Q: What does PET-OMat-S (machine-learned potential) give for VFe<sub>3</sub> (space group Pm-3n)?
A: The bulk modulus is 193 GPa.

Q: What does PET-MAD-S 1.6 (machine-learned potential) give for Zr<sub>6</sub>ZnBi<sub>2</sub> (space group P-62m)?
A: The bulk modulus is 99 GPa.

Q: What does DFT-r2SCAN give for Ag<sub>8</sub>Ni (space group I4/mmm)?
A: The bulk modulus is 112 GPa.

Task: estimate the DFT-HSE06 result for Cs2Rb2Mg4Sb3As (space group I4mm).
Answer: bulk modulus 19 GPa

Task: estimate the PET-OMat-S (machine-learned potential) result for Cu2MnSiSSe3 (space group Cm).
Answer: bulk modulus 66 GPa

Task: estimate the PET-MAD-S 1.6 (machine-learned potential) result for YPo (space group P6<sub>3</sub>/mmc).
Answer: bulk modulus 53 GPa

Task: estimate the PET-OMat-S (machine-learned potential) result for HfMnAu<sub>6</sub> (space group C2/m).
Answer: bulk modulus 136 GPa

Task: estimate the PET-OMat-S (machine-learned potential) result for Ti2CoRuGe2 (space group Pmc21).
Answer: bulk modulus 162 GPa

Q: What does DFT-PBEsol give for cesium hexafluorostannate (space group Fm-3m)?
A: The bulk modulus is 15 GPa.

Task: estimate the CHGNet 0.3.0 (machine-learned potential) result for ordered Mg<sub>0.4</sub>Cd<sub>0.6</sub>Te (space group I-4m2).
Answer: bulk modulus 37 GPa

Q: What does HSE06+D3(BJ) give for C<sub>6</sub>H<sub>12</sub>N<sub>4</sub>O<sub>8</sub>Ge (space group P-1) (remark: doubtful: the cell isn't fully relaxed)?
A: The bulk modulus is 9 GPa.

Q: What does PET-OMAD-S (machine-learned potential) give for MgHg2Be2Se5 (space group I-4m2)?
A: The bulk modulus is 58 GPa.

Task: estimate the DFT-PBEsol result for LiFeF6 (space group R-3).
Answer: bulk modulus 9 GPa

Task: estimate the PET-OMat-S (machine-learned potential) result for Pd<sub>8</sub>Al (space group I4/mmm).
Answer: bulk modulus 165 GPa

Task: estimate the PET-OMat-S (machine-learned potential) result for TiNb<sub>4</sub>Mo (space group F-43m) (at the lattice parameters of TiV<sub>4</sub>Mo).
Answer: bulk modulus 403 GPa

Task: estimate the PET-OMat-S (machine-learned potential) result for Cs<sub>2</sub>TeCl<sub>4</sub>I<sub>2</sub> (space group I4/m).
Answer: bulk modulus 4 GPa

Q: What does DFT-r2SCAN give for Ag<sub>2</sub>HgSiSTe<sub>3</sub> (space group Cm)?
A: The bulk modulus is 32 GPa.

Q: What does DFT-r2SCAN give for InGaSb2 (space group P-4m2)?
A: The bulk modulus is 53 GPa.

Q: What does PET-OMat-S (machine-learned potential) give for Co<sub>5</sub>Al<sub>6</sub> (space group Immm)?
A: The bulk modulus is 156 GPa.

Task: estimate the EAM (force field) result for Ni<sub>7</sub>Ag<sub>2</sub> (space group P-62m).
Answer: bulk modulus 129 GPa

Q: What does DFT-PBEsol give for RbZn<sub>4</sub>P<sub>3</sub> (space group R-3m)?
A: The bulk modulus is 56 GPa.

Task: estimate the MACE-MPA-0 (machine-learned potential) result for PbHfN2O8 (space group P-3).
Answer: bulk modulus 63 GPa

Task: estimate the DFT-r2SCAN result for imiterite (Ag<sub>2</sub>HgS<sub>2</sub>).
Answer: bulk modulus 60 GPa

Task: estimate the SevenNet-0 (machine-learned potential) result for Ni3Se4 (space group Fd-3m).
Answer: bulk modulus 100 GPa